At the r2SCAN level, Ca migration by the interstitial mechanism in zinc-blende InP [F-43m] (path: the lowest for long-range travel, charge +2) (remark: a rival form or path lies close; this method missed its lab check) shows a migration barrier at a hydrostatic volume change of -1.5% of 1.369 eV, a migration barrier at a hydrostatic volume change of +1.5% of 1.331 eV, a migration barrier at -2% biaxial strain in the (001) plane in the most favourable orientation of 1.360 eV, a migration barrier at +2% biaxial strain in the (001) plane in the most favourable orientation of 1.315 eV, a migration barrier at -1% strain under uniaxial stress along [110] in the most favourable orientation of 1.318 eV and a migration barrier at +1% strain under uniaxial stress along [110] in the most favourable orientation of 1.308 eV.